| Compound | Space group | System | observed | Method | Calculated band gap [eV] |
|---|---|---|---|---|---|
| chromium silicide Cr₃Si | Pm-3n | -1.2% biaxial strain parallel to (110) | unstrained Cr3Si (A15, Pm-3n): band gap = 0 eV (metallic, no gap) | r²SCAN | 0.00 |
| Al₄BAs₃Bi₂ | R3m | fixed Al₄BAs₃Sb₂ cell | - | LDA | 0.00 |
| InAl2Te3 | C2/m | - | - | HSE06+D3(BJ) | 1.58 |
| SnRe₃S₆Se₂ | P3m1 | - | - | HISS+SOC | 0.00 |